## MoSb2O6 in #2
r2SCAN+rVV10 results
strength per volume of all the infrared lines between 770 and 1250 cm⁻¹: 0.31 km/mol per Å³